Computed values

Within transition-state theory on r²SCAN+rVV10, the reaction [C4H9S]* + HfCp2Cl2 → Cl* + [C4H9S]Hf(C5H5)2Cl (HfCp2Cl2 = dichlorobis(cyclopentadienyl)hafnium) at a full inhibitor layer of butanethiol (bound by BuSH → C4H9S* + ½ H2; 6.1 per nm²) on clean (110) surface of tungsten (10 Pa gas pressure, 1.48 nm² cell) (remark: not checked against measurements; an inhibitor lifts off the surface, over an unknown barrier; from a constrained structure, not a true saddle; the final products' energy is unknown; with estimated vibrations) is found to have a log10 of the net rate per site in s⁻¹, ignoring competing reactions (150 °C) of -69.1, a log10 of the net rate per site in s⁻¹, ignoring competing reactions (250 °C) of -56.3 and a log10 of the net rate per site in s⁻¹, ignoring competing reactions (350 °C) of -47.5.
Within transition-state theory on rev-vdW-DF2//r²SCAN+rVV10, the reaction HfCp(NMe2)3 → Hf(C5H5)(NMe2)2* + NMe2* (HfCp(NMe2)3 = (cyclopentadienyl)tris(dimethylamido)hafnium) at a full inhibitor layer of butyltrihydroxysilane (bound by Si(nBu)(OH)3 → SiC4H11O3* + ½ H2; 5.4 per nm²), less one molecule per cell, on clean (111) surface of copper (10 Pa gas pressure, 1.48 nm² cell) (remark: not checked against measurements; a surface atom is drawn up, over an unknown barrier; from a constrained structure, not a true saddle; the final products' energy is unknown; the inhibitors move aside, over an unknown barrier; the reference layer relaxed to a lower form; with estimated vibrations) is found to have a log10 of the net rate per site in s⁻¹, ignoring competing reactions (150 °C) of -48.4, a log10 of the net rate per site in s⁻¹, ignoring competing reactions (250 °C) of -40.2 and a log10 of the net rate per site in s⁻¹, ignoring competing reactions (350 °C) of -34.6.
Within transition-state theory on rev-vdW-DF2//r²SCAN+rVV10, the reaction Hf(NMe2)4 → Hf(NMe2)3* + NMe2* (Hf(NMe2)4 = tetrakis(dimethylamido)hafnium) at a full inhibitor layer of (dimethylamino)dimethyl(octyl)silane (bound by SiMe2(nOct)(NMe2) → SiC12H28N* + ½ H2; 1.9 per nm²) on bare Ru(0001) (1.57 nm² cell, gas at 10 Pa) (remark: not checked against measurements; from a constrained structure, not a true saddle; the final products' energy is unknown; the inhibitors move aside, over an unknown barrier; with estimated vibrations) is found to have a log10 of the net rate per site in s⁻¹, ignoring competing reactions (350 °C) of -22.2.
Within transition-state theory on rev-vdW-DF2//r²SCAN+rVV10, the reaction O-H* + HfCl4 → O-HfCl3* + HCl at a full inhibitor layer of (dimethylamino)dimethyl(octyl)silane (bound by SiMe2(nOct)(NMe2) + H* → SiC10H23* + C2H7N; 2.8 per nm²) on amorphous SiO2 with 4.1 OH per nm² (1.45 nm² cell, gas at 10 Pa) (remark: not checked against measurements; one patch of a glass that a learned potential made; the slab has a lower form; with estimated vibrations) is found to have a log10 of the net rate per site in s⁻¹, ignoring competing reactions (150 °C) of -23.6, a log10 of the net rate per site in s⁻¹, ignoring competing reactions (250 °C) of -19.3 and a log10 of the net rate per site in s⁻¹, ignoring competing reactions (350 °C) of -16.3.
The reaction Mo(CO)6 → Mo(CO)5* + CO* at a full inhibitor layer of butylamine (bound by BuNH2 → C4H10N* + ½ H2; 5.6 per nm²) on clean TiN(100) (10 Pa gas pressure, 1.78 nm² cell) was studied in transition-state theory on optB88-vdW//r²SCAN+rVV10 (remark: not checked against measurements; from a constrained structure, not a true saddle; its electronic state is in doubt; the final products' energy is unknown; with estimated vibrations), where its log10 of the net rate per site in s⁻¹, ignoring competing reactions (150 °C) equals -46.9, its log10 of the net rate per site in s⁻¹, ignoring competing reactions (250 °C) equals -38.3 and its log10 of the net rate per site in s⁻¹, ignoring competing reactions (350 °C) equals -32.4.
The reaction O-[C4H12NSi]* + Hf(NEtMe)4 → O-Hf(NEtMe)3* + [C4H12NSi]NEtMe (Hf(NEtMe)4 = tetrakis(ethylmethylamido)hafnium) at a full inhibitor layer of bis(dimethylamino)dimethylsilane (bound by SiMe2(NMe2)2 + H* → SiC4H12N* + C2H7N; 1.7 per nm²) on amorphous HfO2 with 6.7 OH per nm² (1.19 nm² cell, gas at 10 Pa) was studied in transition-state theory on HSE06-D3(BJ)//r²SCAN+rVV10 (remark: not checked against measurements; a higher saddle may lie on the way; from a constrained structure, not a true saddle; one patch of a glass that a learned potential made; other bonds change too; the true top may be higher; with estimated vibrations), where its log10 of the net rate per site in s⁻¹, ignoring competing reactions (150 °C) equals -17.6, its log10 of the net rate per site in s⁻¹, ignoring competing reactions (250 °C) equals -15.3 and its log10 of the net rate per site in s⁻¹, ignoring competing reactions (350 °C) equals -13.7.